## AgAuCdO2 in C2/c
SevenNet-0 (machine-learned potential) results
E<sub>form</sub>: -0.42 eV per atom

## Cu2ZnSnSe4 in Pmn21
BEEF-vdW results
remark: doubtful: it includes the strain energy of another functional's geometry
E<sub>form</sub>: -0.37 eV per atom
measured: Cu2ZnSnSe4 (I-4): formation enthalpy -391.91 kJ/mol (298 K, calorimetry from elements)

## SrRh<sub>2</sub>O<sub>6</sub> in P-31m, No. 162
PBEsol results
aggregate shear-wave velocity V<sub>S</sub>: 2.637 km/s
Debye temperature (elastic): 370.5 K

## CuSn<sub>2</sub>O<sub>3</sub> in P4mm, No. 99, uniaxial [110] strain of +1.5%, laterally clamped
OFR2 results
calculated energy band gap: 0.00 eV

## WCu<sub>3</sub> in Fm-3m, No. 225, (001)-plane biaxial strain: -1.2%
r2SCAN results
remark: doubtful: the average over energy may be far from the value at the Fermi level itself, and can even change the other way
density of states within about 0.2 eV of the Fermi energy: 0.560 states/eV per atom

## FeCuC<sub>5</sub>N<sub>6</sub>O in I4mm, No. 107, (110)-plane biaxial strain: -0.8%
WC results
highest spin moment of any atom: 0.618 Bohr magnetons

## Zr<sub>2</sub>Al<sub>3</sub>Ni in R-3m, No. 166, in the Zr<sub>2</sub>Fe<sub>3</sub>Ni lattice
HSE06 results
calculated energy band gap: 0.00 eV

## CoNi3Al4 in Pmmm, +2% biaxial strain in the (100) plane, other dimensions held
r2SCAN results
density of states within about 0.2 eV of the Fermi energy: 0.457 states/eV per atom
E(ε) − E(0): 10.51 meV per atom
mean biaxial stress (tension positive): 7.261 GPa